* pristine Si(001)(2×1), gain peak (mostly the scissor of BH2 bonded to Ge) in the infrared difference spectrum (after less before, reacting groups only, field normal to the surface, 20 cm-1 line width) of the step BH3(g) → BH2* + H* (at neighbouring atoms of two dimers in one row (bare Si and bare Ge)), 2.4 nm² surface cell: r2SCAN+rVV10 (remark: not checked against measurements; this method's intensities are noisy on Si and Ge, and weak ones by twofold or more; the product may have lower forms) infrared intensity gained (per cell, as that of one line of the same height) 17 km/mol
* α-cristobalite SiO2(101) with a single-silanol density of 4.9 nm⁻², gain peak (mostly the O-H stretch of OH bonded to Hf; the higher in wavenumber of 2 such) in the infrared difference spectrum (after less before, reacting groups only, field normal to the surface, 20 cm-1 line width) of the step Hf-O-H* + SiCl4 → Hf-O-SiCl3* + HCl (earlier: HfCl4 binds at O-H and loses Cl as HCl, then H2O replaces the grafted group's Cl with OH, releasing HCl (three times)), 1.6 nm² surface cell: r2SCAN+rVV10 (remark: not checked against measurements; the product may have lower forms) infrared intensity gained (per cell, as that of one line of the same height) 6.5 km/mol